DFT results

Calculations on Mg3Zn3S2Se4 (Cm) (on the lattice of Cd3Zn3S2Se4) with r²SCAN yield a theoretical electronic band gap of 2.34 eV.
Calculations on PtAsS (Pmn21, #31) with HSE03+SOC yield a theoretical electronic band gap of 0.00 eV.